{"compound": "As1 Mn2 Te1(10-11)", "space_group": "P-6m2", "system": "slab: large", "method": "BEEF-vdW, on RPBE's structures", "adsorption energy of O by BEEF-vdW [eV]": 0.82}
{"compound": "Cu2 Ir1 Zn1(104)", "space_group": "P4/nmm", "system": "slab: large", "method": "BEEF-vdW, on RPBE's structures", "adsorption energy of O by BEEF-vdW [eV]": 0.42, "adsorption energy of CO by BEEF-vdW [eV]": -1.89, "adsorption energy of O less that of CO by BEEF-vdW [eV]": 2.31}
{"compound": "B1 Pd6 Y2(112)", "space_group": "P4/mmm", "system": "slab: large", "method": "BEEF-vdW, on RPBE's structures", "adsorption energy of O by BEEF-vdW [eV]": -2.28}
{"compound": "S5 Sc6 Si1(131)", "space_group": "C2/m", "method": "BEEF-vdW, on RPBE's structures", "adsorption energy of O by BEEF-vdW [eV]": -1.36}